With r²SCAN, we obtain for ScSnTi (P4/nmm) an orbital-resolved DOS at E$_{F}$ for Sc 3d (eV⁻¹ per Sc atom) of 1.14, an orbital-resolved DOS at E$_{F}$ for Ti 3d (eV⁻¹ per Ti atom) of 0.54, an orbital-resolved DOS at E$_{F}$ for Sn 5s (eV⁻¹ per Sn atom) of 0.002 and an orbital-resolved DOS at E$_{F}$ for Sn 5p (eV⁻¹ per Sn atom) of 0.086.